Calculated properties

Ba-doped antipolar orthorhombic Pbca Hf₀.₅Zr₀.₅O₂ with 3.12% Ba on the cation sites and 1.56% charge-compensating O vacancies on the O sites, coherent with the (001) plane of the polar phase at -1% biaxial strain, in its own most stable orientation, one SQS supercell (Zr₁₆Hf₁₅BaO₆₃) by DFT (LDA) (remark: not checked against measurements) => calculated energy band gap (counting any defect levels) 3.88 eV